At the r²SCAN level, LiTi17Ta3C14O10 (space group P-3m1) shows an average volume per atom of 11 Å³/atom.

At the r²SCAN level, ThPaO4 (space group Fd-3m) shows a modulus of rigidity of 94 GPa and a Young's modulus E of 242 GPa.

According to r²SCAN, an interstitial helium atom in half-Heusler TiPdGe has a binding energy of a single interstitial He atom of -1.34 eV, a volume occupied by a single inserted He atom of 3.3 Å^3 and a M_tot(host cell + one He atom) − M_tot(host cell) of 0.00 μ_B.

At the r²SCAN level, Co6Ru2Al17Ge3 (space group Amm2) shows a magnetic moment of 0.0 μ_B/atom.

At the HSE06 level, YAcGaN3 (space group C2/c) shows a calculated minimum direct energy gap of 3.01 eV and a calculated fundamental gap including spin–orbit effects of 2.83 eV.

According to RPBE, the (001) surface of La2PbBi (space group Pmmn) has a RPBE ΔE_ads(*N) of -0.90 eV.

At the r2SCAN+rVV10 level, Zn2Ta2O7 (space group C2/m) shows a magnetic moment of 0.0 μ_B/atom.

At the r2SCAN+rVV10 level, TlYMgS3 (space group Cmcm) shows an average volume per atom of 25 Å³/atom.

At the r2SCAN+rVV10 level, Mo2SbAs3Te4 (space group P3m1) shows a bulk modulus K of 32 GPa.

At the r²SCAN level, La2HfN3 (space group P-3m1) shows a formation energy per atom of -1.6 eV atom⁻¹.

At the r2SCAN+rVV10 level, RhIr(CN)4 (space group I4/m) shows a bulk modulus K of 21 GPa.

According to r²SCAN, V4InB4 (space group Pmmn) has a density of 6.26 g/cm^3, a formation energy with respect to competing phases of 98 meV/atom, a cohesion energy of 5.81 eV atom⁻¹ and a total density of states (TDOS) at EF of 0.42 per eV per atom.

According to r²SCAN, SiC (space group P21) has a vertical energy gap from the conduction band edge to the next band up of 0.55 eV, a smallest separation ΔE_min to the next band for near-edge hole states of 0.10 eV, a smallest principal effective mass of holes of 0.35 m_0, a largest principal effective mass of holes of 2.81 m_0, a magnitude of the exchange splitting of the valence band edge of 0.00 eV and an energy separation to the next band at the valence band maximum of 0.18 eV. Experiment gives SiC (4H, P63mc) a hole mass of 1 m_e (density-of-states).

At the r²SCAN level, Ir3Sn12H (space group P1) (no spin) shows a density of 9.33 g/cm^3, a cohesion energy of 4.04 eV atom⁻¹ and a total density of states (TDOS) at EF of 0.095 per eV per atom.

At the r²SCAN level, the (130) surface of LiThCu4 (space group Cmmm) shows a γ_surf of 1.3 J m⁻².

At the r2SCAN+U+rVV10 level, the (211) surface of Cu2HgO4 (space group I41/a) (remark: may be polar) shows a γ_surf of 1.4 J m⁻².

At the RPA, on RPBE's structures level, the (111) surface of NiZn3 (space group Pm-3m) (sites: 2) (remark: relaxed again to a volume 8% larger than its try's) shows a RPA adsorption energy of CO of -1.02 eV.

At the r2SCAN+rVV10 level, the (011) surface of Rb4NaVWO4F8 (space group Pmm2) shows a γ_surf of 0.4 J m⁻².

According to r²SCAN, CrHf2N4 (space group R3m) has a bulk modulus K of 211 GPa.

According to r²SCAN, Nb3WCrSiB2 (space group Fmm2) has a density of 9.06 g/cm^3, a formation energy with respect to competing phases of 9 meV/atom, a cohesion energy of 6.58 eV atom⁻¹ and a total density of states (TDOS) at EF of 0.38 per eV per atom.

At the r²SCAN level, ScCo3C (space group Pm-3m) shows a site magnetic moment (max.) of 1.24 μ_B, a magnetisation μ0M of 0.66 T, an abs((N_↑ − N_↓)/(N_↑ + N_↓)) at EF of 28 % and an E(lowest non-FM order) − E(FM) of 20 meV per magnetic atom.

According to RPBE against the same mixture relaxed again, K2Ba5F12 (space group R-3m) (compare: mixture) has a RPBE energy relative to the mixture of competing phases of 18 meV/atom.

According to r²SCAN, Ca2AgSi2 (space group C2/m) has a magnetic moment of 0.0 μ_B/atom.

According to r2SCAN+D4, Li4Ag19GaBr24 (space group P3m1) has an average volume per atom of 28 Å³/atom.